First-principles data

Ga₈N₃P₃Sb₂ in No. 6, neutral interstitial lithium, supercell of 32 atoms by r2SCAN meta-GGA -> largest shift of a host atom 0.638 Å